First-principles data

crystal	case	functional	remark	result
Si(110), with one H on each top Si atom	etch step F2(g) → F (on a further H) + F (on the site's own Si), with the surface's Si-Si (the named bond) and Si-H parted, which frees HF, with the surface's Si-Si formed (the first reaction of F2 near the Si-Si back bond of (*Si)(*SiH)2SiF), 1.25 nm² cell	HSE06-D3(BJ)//r2SCAN+rVV10	its k-points omit Γ, so the gap may be too wide	calculated thin-slab energy gap before the reaction step, taking surface states into account 2.51 eV; HOMO level of the slab before the etch step (E_vac = 0) -5.70 eV; LUMO level of the slab before the etch step (E_vac = 0) -3.18 eV; calculated E_gap (thin slab, incl. surface states, products adsorbed) 2.31 eV
α-cristobalite SiO2(101) with 4.9 single silanols per nm²	reaction O-GaEt2* + H2O2 → O-GaEt(OEt)* + H2O (oxidant's insertion; following O-H* + GaEt3 → O-GaEt2* + C2H6; the grafted Ga is bonded to one O and one OH of the surface), 1.63 nm² cell	HSE06-D3(BJ)//r2SCAN+rVV10	-	calculated E_LUMO − E_HOMO of the thin slab before the step (surface states counted) 5.45 eV; E_HOMO (slab, vs. vacuum, before reaction) -6.72 eV; vacuum-aligned lowest empty level of the slab before the surface reaction -1.28 eV; calculated post-reaction bandgap of the thin slab with surface states included and any volatile product desorbed 6.18 eV; E_HOMO − E_vac of the slab after the reaction step with any gaseous product removed -7.38 eV; position of the reacted slab's lowest empty electronic state relative to E_vac after release of any product gas -1.20 eV
Ge(100)(2×1) with two H atoms per dimer (one on each Ge)	etch step (*Ge)GeCl3 → *GeCl + GeCl2(g) (GeCl2 leaving; once the site has reacted with 2 HCl), lateral cell size: 1.28 nm²	r2SCAN+rVV10	its k-points omit Γ, so the gap may be too wide; may include the relief of strain in an etched pit	calculated E_g (thin slab with surface states, after the step, any gaseous product desorbed) 1.50 eV
β-Si3N4(0001) with 6.0 NH2 and 6.0 NH per nm²	reaction N-ZrCl(NH2)2* + NH3 → N-Zr(NH2)3* + HCl (co-reactant's ligand exchange; following N-H* + ZrCl4 → N-ZrCl3* + HCl and then N-ZrCl3* + NH3 → N-ZrCl2(NH2)* + HCl and then N-ZrCl2(NH2)* + NH3 → N-ZrCl(NH2)2* + HCl; the grafted Zr is bonded to one N and three NH2 of the surface), 1.50 nm² cell	HSE06-D3(BJ)//r2SCAN+rVV10	-	calculated E_LUMO − E_HOMO of the thin slab before the step (surface states counted) 4.57 eV; E_HOMO (slab, vs. vacuum, before reaction) -5.84 eV; vacuum-aligned lowest empty level of the slab before the surface reaction -1.27 eV; calculated post-reaction bandgap of the thin slab with surface states included and any volatile product desorbed 4.15 eV; E_HOMO − E_vac of the slab after the reaction step with any gaseous product removed -5.11 eV; position of the reacted slab's lowest empty electronic state relative to E_vac after release of any product gas -0.96 eV
chlorinated α-Al₂O₃(0001) with surface densities of 5.1 nm⁻² terminal Cl and 5.1 nm⁻² bridging OH	reaction O-H* + TiCl4 → O-TiCl3* + HCl (first ligand exchange), computational cell spanning 1.37 nm^2	HSE06-D3(BJ)//r2SCAN+rVV10	-	calculated E_LUMO − E_HOMO of the thin slab before the step (surface states counted) 6.88 eV; E_HOMO (slab, vs. vacuum, before reaction) -9.46 eV; vacuum-aligned lowest empty level of the slab before the surface reaction -2.58 eV; calculated post-reaction bandgap of the thin slab with surface states included and any volatile product desorbed 3.39 eV; E_HOMO − E_vac of the slab after the reaction step with any gaseous product removed -8.70 eV; position of the reacted slab's lowest empty electronic state relative to E_vac after release of any product gas -5.31 eV